DFT results

CrCoPt2 in I4/mmm was studied in DFT-LDA (remark: not the ground state), where its total magnetic moment per atom equals 0.69 Bohr magnetons per atom.